V6IrNi [Pm-3] by OFR2 => density of states within about 0.4 eV of the Fermi level 1.004 states/eV per atom
Sc₄SiSe₃ [I4/mmm] by MS-PBEl => density of states within about 0.4 eV of the Fermi level 0.377 states/eV per atom
Co₂HfGe₂ [Fmmm] by HSE06 hybrid DFT => density of states within about 0.4 eV of the Fermi level 0.325 states/eV per atom
NiAg₃In₆ [P3m1], neutral vacancy on the indium sublattice (next to 5 Ag and 6 In), 30-atom cell by TM => density of states within about 0.4 eV of the Fermi level 0.344 states/eV per atom
BaSrNiO₄ [Cmcm] by r²SCAN-L => density of states within about 0.4 eV of the Fermi level 0.874 states/eV per atom, spin polarisation near the Fermi level -16.72 %, largest spin moment on one atom 0.396 μB
CsCl-type iron monosilicide, copper dopant on a silicon site, 1 in 16 by r2SCAN meta-GGA => density of states within about 0.4 eV of the Fermi level 0.232 states/eV per atom
HfSb [P213], Ti substituting for Hf, 1 in 16 by DFT (PBEsol) => density of states within about 0.4 eV of the Fermi level 0.424 states/eV per atom
LaRhSn5 [P4/mmm], neutral Sn vacancy (12-fold site), 28-atom cell by SOGGA => density of states within about 0.4 eV of the Fermi level 0.491 states/eV per atom
La₃Pt₂Si₄ [C2/m] by HISS => density of states within about 0.4 eV of the Fermi level 0.419 states/eV per atom
ScNi₂P₂ [I4/mmm], neutral vacancy on the nickel sublattice, 25-atom cell by r2SCAN meta-GGA => density of states within about 0.4 eV of the Fermi level 0.332 states/eV per atom
Mg₂AuZn₃ [Fmmm], neutral gold on the magnesium site (next to 2 Au, 2 Mg and 10 Zn), 36-atom cell by HSE06 hybrid DFT => density of states within about 0.4 eV of the Fermi level 0.247 states/eV per atom
La₃Rh₁₈Ga₂Si₁₀ [C2], middle pair by r2SCAN meta-GGA => density of states within about 0.4 eV of the Fermi level 0.362 states/eV per atom, interaction energy of the pair (negative for attraction) 0.007 eV
Hf₆VSb₂ [P31m], neutral vacancy on the antimony sublattice, 27-atom cell by HSE06 hybrid DFT => density of states within about 0.4 eV of the Fermi level 0.616 states/eV per atom
BaRh₂Zn₂ [I4/mmm], lanthanum dopant on a barium site, 1 in 5 by DFT (PBEsol) => density of states within about 0.4 eV of the Fermi level 0.463 states/eV per atom
Mo6TlS8 [R-3] by DFT (PBEsol) => density of states within about 0.4 eV of the Fermi level 0.610 states/eV per atom
Pt₈Cu [I4/mmm], neutral hydrogen in an interstitial position, 27-atom cell by r2SCAN meta-GGA => density of states within about 0.4 eV of the Fermi level 1.120 states/eV per atom
Zr₅Pb₃Sn [P6₃/mcm], indium dopant on a tin site, 1 in 4 by r2SCAN meta-GGA => density of states within about 0.4 eV of the Fermi level 0.584 states/eV per atom
MgHg₄O₅ [I4/m] by vdW-DF-C09 => density of states within about 0.4 eV of the Fermi level 0.236 states/eV per atom
Co7Ni2Cu [P3m1], Mn substituting for Co (site 5 of 7), 14.3% Mn by DFT-LDA => density of states within about 0.4 eV of the Fermi level 1.247 states/eV per atom, spin polarisation near the Fermi level -20.19 %, net spin moment of the cell 8.507 μB, largest spin moment on one atom 1.474 μB
CsScUSe₅ [Cmcm], neutral vacancy on the selenium sublattice (5-fold site), 32-atom cell by DFT (PBEsol) => density of states within about 0.4 eV of the Fermi level 0.814 states/eV per atom, spin polarisation near the Fermi level 94.23 %, net spin moment of the cell 8 μB, largest spin moment on one atom 1.869 μB
TiTaV₂O₆ [R3], neutral lithium in an interstitial position, 40-atom cell by r²SCAN+rVV10 => density of states within about 0.4 eV of the Fermi level 0.301 states/eV per atom, spin polarisation near the Fermi level -14.72 %, net spin moment of the cell 19 μB, largest spin moment on one atom 2.102 μB
Ba2MgAg3Sn4 [P-4m2] by HSE06 hybrid DFT => density of states within about 0.4 eV of the Fermi level 0.366 states/eV per atom
Ca₂YCu₂ [P4/mbm], neutral vacancy on the yttrium sublattice, 30-atom cell by DFT (PBEsol) => density of states within about 0.4 eV of the Fermi level 0.755 states/eV per atom
SrZn₂Al₆ [P4/mmm], neutral vacancy on the strontium sublattice, 36-atom cell by HSE03 => density of states within about 0.4 eV of the Fermi level 0.373 states/eV per atom